* corundum (Al$_{2}$O$_{3}$), complex of a germanium atom occupying an aluminum lattice site and an oxygen vacancy, charge +1: DFT (r2SCAN) (remark: such values missed their lab check, which had only other elements) initial-state Al 2p binding-energy shift from the perfect crystal (one atom 2.3 Å from the defect's centre) 0.57 eV, initial-state Al 2p binding-energy shift from the perfect crystal (one atom 2.4 Å from the defect's centre) 0.75 eV, initial-state Al 2p binding-energy shift from the perfect crystal (one atom 2.6 Å from the defect's centre) 0.66 eV